Calculated properties

Au on Si's site next to Ga on Si's site in diamond cubic Si (Fd-3m) (charge +1, spin 1/2, about Cs symmetry, nucleus: Si with 3 Si at 2.34 to 2.37 Å and 1 Ga at 2.39 Å, 6.12 Å from the atom with the most spin) was studied in PBEsol on HSE06 geometries (remark: the isotropic part lacks core polarization), where its ²⁹Si isotropic hyperfine coupling constant equals -12.6 MHz and its A_dip(²⁹Si) (A∥ = A_iso + 2A_dip) equals -4.80 MHz. A C atom (bonded to 3 H and Al; C-Al 2.03 Å) of intact adsorbed Al2Me6 on hydroxylated α-Al2O3(0001) surface with 15.3 bridging OH groups per nm² (areal coverage of 0.73 per square nanometer) was studied in r2SCAN ΔSCF on r2SCAN+rVV10 geometries (remark: not checked against measurements; partly dissociated, with a bond stretched by over 18%), where its core-level C 1s binding-energy shift (relative to C bonded to 3 H and Al in gaseous Al2Me6) equals -1.24 eV, its initial-state part of the C 1s shift (relative to C bonded to 3 H and Al in gaseous Al2Me6) equals -0.16 eV and its final-state (screening) part of the C 1s shift (relative to C bonded to 3 H and Al in gaseous Al2Me6) equals -1.08 eV. A free-standing 0.47 nm thick (111) film of Al3Sc (#221) (2-layer slab at 300 K, current in the [1-21] direction) was studied in DFT-r2SCAN (remark: not checked against measurements), where its width-normalized ballistic conductance at ΔEF = +0.2 eV equals 4.95 G₀/nm. One He atom in In2O3 in the amorphous state (at one cell's bottleneck, in a ring of 4 In and 4 O atoms, centred 1.41 Å from the nearest atom of the undisturbed glass, closest contact He to In 2.17 Å) was studied in r2SCAN+rVV10 (remark: a learned potential made the glass; bonds of the glass change), where its length of the jump through the saddle point equals 2.6 Å, its maximum net host-atom displacement Δr_max for the jump equals 0.9 Å, its hopping barrier for that one jump from its shallower minimum, using coarser settings equals 0.18 eV and its diffusion barrier of that individual hop from its more stable site, with coarser settings equals 0.81 eV. Within r2SCAN+rVV10, the reaction Si-H + HBr → Si-Br + H2 of one molecule with one Si-H bond in hydrogenated amorphous silicon, with 10% H (modelled as H12Si108) (at one 1.5 Å bond picked as typical, with the attacked Si bonded to H at 1.50, Si at 2.38, Si at 2.39 and Si at 2.41 Å, and the leaving H to 1 Si) (remark: this method missed its lab check on reaction energies; a learned potential made the glass; some cells of the glass have a lower form) is found to have a free energy change of the reaction at 25 °C with the by-product evolved as gas and every gaseous species at 1 bar of 0.04 eV, a free energy change of the reaction at 400 °C with the by-product evolved as gas and every gaseous species at 1 bar of 0.14 eV and a free energy change of the reaction at 900 °C with the by-product evolved as gas and every gaseous species at 1 bar of 0.24 eV. Within LAK on r2SCAN geometries, an O atom (bonded to 3 Ga; 2.89 Å from the defect) at an O vacancy holding two H (charge +2; as one H on metal and a hydroxyl; the missing O was bonded to 2 Ga and 1 Zn; nearest metals Zn at 1.7 Å, Ga at 1.8 Å, Ga at 3.0 Å, Ga at 3.1 Å and Ga at 3.6 Å) in amorphous Ga-Zn oxide (Ga:Zn = 1:1) (remark: such values missed their lab check; a learned potential made the glass; includes a lasting rearrangement of the glass) is found to have a C_Q (e²qQ/h) of ¹⁷O of 4.89 MHz. Si_Ni in a-Ni55W45 (site average) was studied in PBEsol on r2SCAN geometries (remark: not checked against measurements; a learned potential made the glass), where its energy of substitution with Si and Ni chemical potentials taken from the bulk elements equals -1.20 eV. Within RPBE//r2SCAN+rVV10, the ligand transfer F* + Hacac → acac* + HF, which hands acac to a top Li atom (originally bonded to 5 F) on (100)-oriented LiF surface (cell area 1.18 nm²) (remark: not checked against measurements; includes a rearrangement after desorption; other bonds change too; the ligand ends on another atom) is found to have a product desorption energy of -0.24 eV. An As substitutional on N paired with a B substitutional on Ga in GaN (charge +1, spin 1/2, about Cs symmetry, nucleus: N with 4 Ga at 1.93 to 1.96 Å, 3.38 Å from the atom with the most spin, mean of 2 alike) was studied in PBEsol on HSE06 geometries, where its ¹⁴N isotropic hyperfine coupling constant equals 3.13 MHz, its ¹⁴N anisotropic hyperfine constant b (A∥ = a + 2b) equals 1.97 MHz, its ¹⁴N nuclear quadrupole coupling constant equals 0.37 MHz and its atomic spin population (Voronoi partitioning) equals 0.039 electrons. Within HISS, a Ge dangling bond (backed by two Ge and one O) with Sb in place of the Ge near the interface of Al2O3 on Ge(001) (0.8 Å into the Ge from interface 1, the upper (001) face of Ge against Al2O3) (remark: one site in one model; not checked against measurements) is found to have a passivation reaction energy (negative if exothermic) exchanging atoms with rhombohedral Sb and Ge (Fermi level at mid-gap of Ge) of -0.16 eV. a free-standing (011) film of 8 cation layers cut from non-polar orthorhombic (Pbcn) HfO2 (indexed on a 4.9 × 5.7 × 5.2 Å cell, with 2 H2O taken up on each face per 38 Å² cell) was studied in LDA on r2SCAN+rVV10 geometries (remark: not checked against measurements; sensitive to the arrangement of H), where its magnitude of the vacuum-level offset between the two faces equals 0.04 eV. Within ωB97M-V/SMD//B3LYP-D4, the aqueous cleavage of the Si-Si bond of SiH-Si at a corner of a ten-atom cage cut from silicon and capped with H, as on a (111) face (a cluster model of silicon) by water (helped by H3PO4) (associative pathway, 3 additional explicit waters, etchant concentration 1 mol/L) (remark: this method missed its lab check) is found to have a relative electronic energy of the pre-reactive complex (separated reactants set to zero) of -33.1 kJ/mol, an electronic energy ΔE of transition state 1 (hydrogen transfer and Si–O bond formation) referenced to the free reactants of 109.2 kJ/mol, an electronic energy of formation of the first intermediate (adduct) from the isolated reactants of 94.2 kJ/mol, a relative electronic energy of TS2 (Si–Si scission, separated reactants = 0) of 92.1 kJ/mol, an INT2 electronic energy relative to infinitely separated reactants (bond broken, new substituent on the central atom) of 92.9 kJ/mol and an electronic energy change from the separate reactants to transition state 3 (2 hydrogen transfers) of 100.0 kJ/mol. A N substitutional on O paired with a Ta substitutional on Zr in monoclinic ZrO2 (charge -1, spin 1/2, on the O site with 4 Zr at a mean 2.21 Å, about C1 symmetry, nucleus: Zr with 7 O at 2.05 to 2.29 Å, 3.48 Å from the atom with the most spin) was studied in DD-PBE0 on HSE06 geometries (remark: not checked against measurements), where its quadrupole interaction constant eQV_zz/h for zirconium-91 equals -21.0 MHz. Within LAK on r2SCAN+rVV10 geometries, V-substituted 2H-MoS2 (P63/mmc, 3.12% of Mo replaced, N_V = 5.8×10²⁰ cm⁻³) (layered bulk, neutral dopants in a periodic supercell, undoped r2SCAN+rVV10 lattice parameters, without SOC) (remark: not checked against measurements) is found to have a folding-corrected band slope dE/dk at the Fermi surface relative to the undoped band's of 0.98, an unfolded spectral weight at the Fermi wave vector kF of 83 %, a V character of the band at the Fermi surface of 8.6 % and a Fermi-surface band character from the original atom on the dopant site, before substitution of 2.1 %. clean monoclinic WO3(001) substrate after CF2 adsorption (not dissociated, surface concentration 0.92E14 cm-2) was studied in r2SCAN+rVV10 (remark: a self-trapped state could be lower; the gap nearly closes, so it's sensitive to the cell and method), where its adsorbate charge state from Bader charge analysis (net charge, electron gain negative) equals 1.10 e, its vacuum energy level shift on adsorption equals -0.14 eV and its size of the Hirshfeld-partitioned spin moment on the adsorbed species equals 0.00 μ_B. Within DFT-HSE06, a Ga substitutional on Al paired with the Al vacancy in AlN (overall spin moment 2 μB when the defect charge is +1, 3 μB when it is 0) (remark: may be a broken-symmetry spin state; such values missed their lab check) is found to have a full width at half maximum of the emission band at 0 K for electron capture at charge +1 of 0.44 eV and a full width at half maximum of the emission band at 0 K for hole capture at charge 0 of 0.44 eV. A Ga atom (bonded to 4 O; 3.16 Å from the defect) at interstitial H (charge -1; as a hydroxyl; nearest metals Ga at 2.5 Å, Ga at 2.6 Å, In at 2.8 Å, In at 3.0 Å and In at 3.1 Å) in amorphous In-Ga oxide (In:Ga = 1:2) was studied in DFT-r2SCAN (remark: such values missed their lab check; a learned potential made the glass; metals trap two of the electrons, and in HSE06 such forms are almost never as stable as charge +1; includes a lasting rearrangement of the glass), where its C_Q (e²qQ/h) of ⁷¹Ga equals 16.9 MHz and its asymmetry parameter η of the electric field gradient tensor equals 0.29. N on O's site next to N on O's site in anatase TiO2 (I41/amd) (charge +1, spin 1/2, about Cs symmetry, nucleus: N with 1 N at 1.31 Å and 2 Ti at 1.90 to 1.93 Å, part of the defect, 1.31 Å from the atom with the most spin) was studied in DFT-HSE06 (remark: this charge is never the stable one), where its principal component of A(¹⁴N) with the smallest absolute value equals -4.75 MHz, its ¹⁴N principal hyperfine coupling constant (middle by magnitude) equals -6.29 MHz, its A(¹⁴N) principal value (largest in magnitude) equals 44.9 MHz and its core spin-polarisation contribution to the ¹⁴N Fermi contact term equals -17.1 MHz. Mo thermal ALD on Mo(111) with MoCl4 as the precursor and SiH4 as the co-reactant (doses: 10 Pa for 2 s then 100 Pa for 10 s, with 5 s purges) was studied in a mean-field microkinetic model on rev-vdW-DF2 (worse than guessing on published processes) (remark: this model missed its lab check; some by-products' volatility is assumed; rests on which adsorbates are assumed to crowd each other; the precursor may go on decomposing, so the real window may end far lower; the film may be impure; by-products leave only because the model's crowding weakens their binding), where its lowest deposition temperature within the ALD window, scanned from 50 to 400 °C equals 375 °C and its maximum ALD window temperature in a 50–400 °C scan equals 400 °C. Within HSE06 ΔSCF, an O atom (bonded to 1 Ga at 1.97 Å and 2 In at 2.10 to 2.11 Å; 2.4 Å from the defect's centre; 1.4 Å into the amorphous InGaZnO4 from the interface) at an O vacancy (charge +2; 2.2 Å into the amorphous InGaZnO4 from the interface) in a stack of amorphous SiO2/amorphous InGaZnO4 heterostructure (remark: atoms' shifts narrowly missed their lab check; one small model of the interface; includes a wider rearrangement of the stack; an unsure alignment; the defect has rebonded away from its first site) is found to have an O 1s binding energy shift relative to the average inside the defect-free amorphous InGaZnO4 of 0.43 eV. Within HSE06 on r2SCAN+rVV10 geometries, sphalerite-type AlN with Zn and Sn occupying 4.17% and 4.17% of the cation sublattice, respectively (fully relaxed, single Al44Zn2Sn2N48 SQS) (remark: not checked against measurements) is found to have a highest occupied level relative to that of the wurtzite phase, aligned at the anions of 0.69 eV and a LUMO level relative to the wurtzite phase's LUMO, aligned at the anions of -0.54 eV. Within ωB97X-D3(BJ), gaseous Zr(tBu)(OMe)3⁺ (doublet, cation of: (tert-butyl)trimethoxozirconium) is found to have a r(Zr-C) (center to ligand) of 2.438 Å, a r(Zr-O) (center to ligand) of 1.891 Å, a narrowest C–Zr–O angle of 105 degrees, a largest ∠C–Zr–O of 106 degrees and an angle O-Zr-O of 113 degrees. A Cl atom (bonded to Ir of the surface) of reacted MoCl5 (split into Cl4Mo (on Ir and O) and Cl (on Ir)) on Ir(111)-(2×2) with 0.25 ML of O in fcc sites (areal coverage of 0.98 per square nanometer) was studied in r2SCAN+rVV10 (remark: other products may be lower), where its adsorbate–substrate bond distance d(Cl–Ir) equals 2.29 Å and its height above the topmost non-hydrogen atom of the adsorbate-free surface equals 1.1 Å. F in an interstitial position in InGaZnO4 (#10) (Ga and Zn ordered in rows, charge +2, spin 3/2, about Cs symmetry, nucleus: In with 6 O at 2.14 to 2.25 Å, 7.38 Å from the atom with the most spin, mean of 2 alike) was studied in r2SCAN on HSE06 geometries, where its atomic spin population (Voronoi partitioning) equals -0.001 electrons.